Simulation summary

* Ti/Cu(111) (single adatom, B step, triangular microfacet): PBEsol (remark: the same calculation in r2SCAN+rVV10 missed its lab check on barriers) hopping activation energy on the upper side of the step, on the terrace 0.025 eV, diffusion barrier for hopping along the lower step edge 0.219 eV, step-descent barrier by hopping, from the upper step edge 0.893 eV, Ehrlich–Schwoebel barrier for hopping (step-descent saddle energy minus terrace saddle energy) 0.868 eV, step-down diffusion barrier via atomic exchange, relative to the upper-edge site 0.081 eV, Ehrlich–Schwöbel barrier via atomic exchange (saddle-point energy at the step minus that on the terrace) 0.056 eV
* Co/Au(111) (single adatom, B step, triangular microfacet): RPBE (remark: the same calculation in r2SCAN+rVV10 missed its lab check on barriers) hopping activation energy on the upper side of the step, on the terrace 0.102 eV, diffusion barrier for hopping along the lower step edge 0.262 eV, step-descent barrier by hopping, from the upper step edge 0.407 eV, Ehrlich–Schwoebel barrier for hopping (step-descent saddle energy minus terrace saddle energy) 0.257 eV, step-down diffusion barrier via atomic exchange, relative to the upper-edge site 0.058 eV, Ehrlich–Schwöbel barrier via atomic exchange (saddle-point energy at the step minus that on the terrace) -0.092 eV
* Mo/Ru(0001) (single adatom, B step, triangular microfacet): r2SCAN+rVV10 (remark: this method missed its lab check on barriers; the program warned about an electronic state; the slab's magnetism may be an artefact) hopping activation energy on the upper side of the step, on the terrace 0.596 eV, step-descent barrier by hopping, from the upper step edge 0.895 eV, step-down diffusion barrier via atomic exchange, relative to the upper-edge site 0.492 eV
* single Mn adatom at a close-packed step of Al(100): r2SCAN+rVV10 (remark: this method missed its lab check on barriers; the adatom is metastable, as it's lower once it enters or rearranges the surface) hopping activation energy on the upper side of the step, on the terrace 0.686 eV, diffusion barrier for hopping along the lower step edge 0.343 eV, step-descent barrier by hopping, from the upper step edge 0.962 eV, Ehrlich–Schwoebel barrier for hopping (step-descent saddle energy minus terrace saddle energy) 0.213 eV, step-down diffusion barrier via atomic exchange, relative to the upper-edge site 0.299 eV, Ehrlich–Schwöbel barrier via atomic exchange (saddle-point energy at the step minus that on the terrace) -0.451 eV
* lone Pt adatom at a square-microfaceted A step on Hf(0001): r2SCAN+rVV10 (remark: this method missed its lab check on barriers; the program warned about an electronic state; the slab's magnetism may be an artefact) hopping activation energy on the upper side of the step, on the terrace 0.415 eV, step-descent barrier by hopping, from the upper step edge 1.366 eV, step-down diffusion barrier via atomic exchange, relative to the upper-edge site 0.891 eV
* a single Sb adatom at an A step (with a square microfacet) of Co(0001): RPBE (remark: the same calculation in r2SCAN+rVV10 missed its lab check on barriers) hopping activation energy on the upper side of the step, on the terrace 0.064 eV, diffusion barrier for hopping along the lower step edge 0.338 eV, step-descent barrier by hopping, from the upper step edge 0.557 eV, Ehrlich–Schwoebel barrier for hopping (step-descent saddle energy minus terrace saddle energy) 0.485 eV, step-down diffusion barrier via atomic exchange, relative to the upper-edge site 0.388 eV, Ehrlich–Schwöbel barrier via atomic exchange (saddle-point energy at the step minus that on the terrace) 0.316 eV
* lone Zn adatom at a square-microfaceted A step on Ni(111): RPBE (remark: the same calculation in r2SCAN+rVV10 missed its lab check on barriers) hopping activation energy on the upper side of the step, on the terrace 0.055 eV, diffusion barrier for hopping along the lower step edge 0.251 eV, step-descent barrier by hopping, from the upper step edge 0.214 eV, Ehrlich–Schwoebel barrier for hopping (step-descent saddle energy minus terrace saddle energy) 0.174 eV, step-down diffusion barrier via atomic exchange, relative to the upper-edge site 0.590 eV, Ehrlich–Schwöbel barrier via atomic exchange (saddle-point energy at the step minus that on the terrace) 0.550 eV
* Zn monomer at an A step, the kind with square microfacets, on Zn(0001): PBEsol (remark: the same calculation in r2SCAN+rVV10 missed its lab check on barriers) hopping activation energy on the upper side of the step, on the terrace 0.014 eV, diffusion barrier for hopping along the lower step edge 0.205 eV, step-descent barrier by hopping, from the upper step edge 0.068 eV, Ehrlich–Schwoebel barrier for hopping (step-descent saddle energy minus terrace saddle energy) 0.039 eV, step-down diffusion barrier via atomic exchange, relative to the upper-edge site 0.085 eV, Ehrlich–Schwöbel barrier via atomic exchange (saddle-point energy at the step minus that on the terrace) 0.056 eV
* Ta/Pt(111) (single adatom, B step, triangular microfacet): RPBE (remark: the same calculation in r2SCAN+rVV10 missed its lab check on barriers; the adatom is metastable, as it's lower once it enters or rearranges the surface) hopping activation energy on the upper side of the step, on the terrace 0.174 eV, diffusion barrier for hopping along the lower step edge 0.455 eV, Ehrlich–Schwoebel barrier for hopping (step-descent saddle energy minus terrace saddle energy) 0.892 eV
* In/Ir(111) (single adatom, B step, triangular microfacet): PBEsol (remark: the same calculation in r2SCAN+rVV10 missed its lab check on barriers) hopping activation energy on the upper side of the step, on the terrace 0.077 eV, diffusion barrier for hopping along the lower step edge 0.326 eV, step-descent barrier by hopping, from the upper step edge 0.175 eV, Ehrlich–Schwoebel barrier for hopping (step-descent saddle energy minus terrace saddle energy) 0.024 eV
* lone Ru adatom at a square-microfaceted A step on Mg(0001): PBEsol (remark: the same calculation in r2SCAN+rVV10 missed its lab check on barriers; the adatom is metastable, as it's lower once it enters or rearranges the surface; it may sink or react before it hops) hopping activation energy on the upper side of the step, on the terrace 0.074 eV, diffusion barrier for hopping along the lower step edge 0.818 eV
* lone Ir adatom at a square-microfaceted A step on Ag(111): PBEsol (remark: the same calculation in r2SCAN+rVV10 missed its lab check on barriers; the adatom is metastable, as it's lower once it enters or rearranges the surface) hopping activation energy on the upper side of the step, on the terrace 0.139 eV, diffusion barrier for hopping along the lower step edge 0.722 eV, step-descent barrier by hopping, from the upper step edge 1.169 eV, Ehrlich–Schwoebel barrier for hopping (step-descent saddle energy minus terrace saddle energy) 0.883 eV, step-down diffusion barrier via atomic exchange, relative to the upper-edge site 0.043 eV, Ehrlich–Schwöbel barrier via atomic exchange (saddle-point energy at the step minus that on the terrace) -0.243 eV